- Y3CBi (space group P63/mmc), (10-10) surface, 17.5 Å film: HSEsol calculated E$_{gap}$ 0.0 eV